Calculated properties

Cs3 H18 N9 Y2 in R-3c was studied in DFT-r2SCAN, where its hole effective mass in the ab plane equals 7.0 m_e and its effective mass of holes in the c direction equals 3.7 m_e.
C16H12N3O4Re in P-1 was studied in r2SCAN+rVV10, where its mh* at 14° from [110] equals 6.6 m_e and its mh* at 21° from [1−11] equals 33 m_e.